Compound, Symmetry, System, Theory, Result
cesium lead fluoride, "R3c, no. 161", -, LAK, formation energy from the elements -2.87 eV per atom
bcc copper, -, at 2 GPa, rVV10, electronic DOS in a window of about ±0.2 eV centered on the Fermi energy 0.317 states/eV per atom; Fermi-surface average of vF 10.73 10⁵ m/s
Ag2CoSnS4, "I-4, no. 82", -0.5% biaxial strain in the (001) plane, r²SCAN+rVV10, net magnetization 0.00 Bohr magnetons per atom
SnBe3S3Se, Pmm2, -, HSE06, calculated band gap 0.73 eV